reaction SiH3CH3* → CH3* + SiH3* on Si-terminated tetragonal WSi2(112) precovered with 4.8 CH3 per nm², in-plane cell area 1.24 nm² / r²SCAN+rVV10//rev-vdW-DF2 (remark: not checked against measurements) / reaction energy (each species adsorbed separately) 0.78 eV
Al(CH3)I(ads) → AlI(ads) + CH3(ads) on η2-phase CuAl(001), Al/Cu-terminated, Miller indices referred to axes b < c < a / rev-vdW-DF2 (remark: this method puts whole depositions too far uphill) / reaction energy (each species adsorbed separately) -0.07 eV
surface reaction SiH3Cl_ad → SiH2Cl_ad + H_ad on Si-terminated MoSi2(112) (tetragonal phase) in the presence of 6.5 coadsorbed Br per nm², in-plane cell area 1.24 nm² / RPBE//rev-vdW-DF2 (remark: not checked against measurements; the surface itself rearranges; the layer rearranges into a higher form than its reference, and a lower one may exist; the layer has a lower arrangement that the search missed) / reaction energy (each species adsorbed separately) 0.75 eV
dissociation of adsorbed CHCHCHCHCHC into adsorbed CHCCHCHCHC and H on Pt(111) / RPBE//rev-vdW-DF2 (remark: not checked against measurements) / reaction energy (each species adsorbed separately) -0.43 eV
the reaction Rh(CH2CHCH2)3* + O* → Rh(CH2CHCH2)2* + CH2CH(CH2)O* on Rh(100) / r²SCAN+rVV10//rev-vdW-DF2 (remark: this method puts whole depositions too far uphill; a bond is so stretched that an adsorbate may be little more than its pieces) / reaction energy (each species adsorbed separately) -0.15 eV
dissociation of adsorbed CCCH2O into adsorbed CCCHO and H on Ir(100) / optB88-vdW//rev-vdW-DF2 (remark: not checked against measurements) / reaction energy (each species adsorbed separately) -0.30 eV
Ta2O5 in non-crystalline form, reaction Ta-O + HCl → Ta-Cl + H-O of one molecule with one Ta-O bond, scission of a representative 1.87 Å bond, with 6 O around the attacked tantalum and 2 Ta subtending 135° at the leaving oxygen / rev-vdW-DF2 on r²SCAN+rVV10 geometries (remark: the same calculation in r2SCAN+rVV10 missed its lab check on reaction energies; a learned potential made the glass; other bonds change too; the search is unsure in glasses with a metal; the molecule splits at another bond first; the attacked bond doesn't fully break) / reaction energy (from the free gas and the empty glass, negative if favourable) 1.16 eV
*CHN(CH)CH2CH2N → *CHN(CH)CH2CHN + *H on the Co/Si-terminated CoSi2(110) facet / r²SCAN+rVV10//rev-vdW-DF2 (remark: not checked against measurements) / reaction energy (each species adsorbed separately) 0.83 eV